Calculated properties

W on Ga's site with added F near the interface of amorphous HfO2 on amorphous InGaZnO4, 1.4 Å into the amorphous InGaZnO4 from interface 1 | hybrid DFT (HSE06) (remark: one site in one model; includes a wider rearrangement of the stack; not checked against measurements) | binding energy relative to interstitial F 5.0 Å into amorphous InGaZnO4, bound positive, Fermi level at the amorphous InGaZnO4 valence band edge: -0.17 eV | fluorine binding energy with respect to interstitial F 5.0 Å into amorphous InGaZnO4 (positive = bound), Fermi level in the middle of the amorphous InGaZnO4 band gap: -0.17 eV | binding energy of F relative to interstitial F at 5.0 Å into the amorphous InGaZnO4, positive for bound, EF at the a-InGaZnO4 CBM: -0.17 eV